crystal & symmetry & theory & result \\
\hline
CsAuIn2S4 & P-3m1 & HSE06 & theoretical bandgap 2.43 eV \\
NiZnSb & P4/nmm & r2SCAN & bulk elastic modulus 103 GPa \\
SiB6CP6 & R3m & r2SCAN+rVV10 & fully quasi-harmonic mean linear thermal expansivity at T = 300 K computed with r2SCAN 3.1 10⁻⁶/K; fraction of the positive contribution to thermal expansion canceled by modes with negative Grüneisen parameters at 300 K (r2SCAN) 0.00 % \\
TcPt₄ & R3̄m, No. 166 & r2SCAN & formation enthalpy -0.08 eV per atom \\